Computed values

1. methylated amorphous SiO2 (a model of SiOCH), with 2.8 Si-CH3 and 1.4 OH per nm², reaction O-H* + WF6 → O-WF5* + HF, 1.45 nm² cell, gas at 10 Pa: transition-state theory on optB88-vdW//r²SCAN+rVV10 (remark: r2SCAN+rVV10 missed its lab check on sticking probabilities; one patch of a glass that a learned potential made; the slab may have a lower form) Arrhenius activation energy at 250 °C, relative to the adsorbed state 0.91 eV, base-10 logarithm of the unimolecular rate constant from the adsorbed state in s⁻¹ at 250 °C 2.4, log10 kr (reverse reaction, kr in s⁻¹) at 250 °C 3.7, log10 of the reactive sticking coefficient at 250 °C -8.3